DFT results

Crystal, Symmetry, System, Theory, Cohesive energy [eV per atom], observed
orthorhombic ZnGeN2, #33, -, r2SCAN+rVV10, 4.23, -
CaB4O7, P21/c, -, r2SCAN, 6.66, -
antifluorite Rb2S, -, r2SCAN+rVV10 optimized structure, diffusion Monte Carlo, 2.74, cohesive energy = 2.75 eV per atom (heats of formation)
Rb2CO3, #14, -, r2SCAN+rVV10, 4.92, -
spinel ZnGa2O4, #227, -, r2SCAN, 4.66, -
sillenite-type Bi12TiO20, -, -, r2SCAN, 4.18, -
D022 NbAl3, #139, -, r2SCAN, 4.78, -
beta-FeB, Pnma, -, r2SCAN, 5.66, -
A15 V3Si, Pm-3n, -, r2SCAN, 5.18, -
delta-TaN, Fm-3m, -, r2SCAN+rVV10, 7.61, "TaN (hexagonal, P-62m): cohesive energy = 7.8 eV per atom (atomization enthalpy at 298 K, thermochemical cycle)"
face-centered cubic Pb, -, -, r2SCAN+rVV10, 3.10, cohesive energy = 195 kJ/mol (heat of atomisation)
β-Ge3N4, #176, r2SCAN-optimized structure, AFQMC, 4.67, -
YNi2B2C, I4/mmm, -, r2SCAN, 6.12, -
MgCu2, Fd-3m, -, r2SCAN+rVV10, 3.47, -
spinel CdCr2S4, Fd-3m, -, r2SCAN, 3.84, -
chalcopyrite CdSiAs2, I-42d, -, r2SCAN+rVV10, 3.26, -
Cu3Au-type ScPt3, -, -, r2SCAN+rVV10, 6.76, -
AlB2-type HfB2, -, -, r2SCAN, 7.34, "cohesive energy = 494 kcal/mol, or 7.14 eV per atom (derived from the formation enthalpy)"
HfAu3 intermetallic, #59, -, r2SCAN, 4.66, -
Mn15Si26 (manganese silicide), #122, -, r2SCAN, 4.38, -
B2 ScIr, Pm-3m, -, r2SCAN+rVV10, 7.01, -
Cr3Ir intermetallic, #223, -, r2SCAN, 4.43, -
alpha-Na2MoO4, -, -, r2SCAN, 4.97, -
cubic SrF2, Fm-3m, -, r2SCAN, 5.41, cohesive energy = 5.28 eV per atom (heats of formation)
CaPtO3 (calcium platinum oxide), #63, -, r2SCAN, 5.03, -
BaMnF4 (barium manganese fluoride), #36, -, r2SCAN, 4.99, -
KB6 (potassium boride), #221, -, r2SCAN+rVV10, 5.61, -
CrB-type HfPt, -, -, r2SCAN, 7.28, -
KFeO2 (potassium iron oxide), #61, -, r2SCAN, 4.60, -
defect chalcopyrite ZnGa2Se4, -, -, r2SCAN, 3.23, -
SbTeI, #12, -, r2SCAN, 2.28, -
Pd2HfIn intermetallic, #225, -, r2SCAN+rVV10, 5.30, -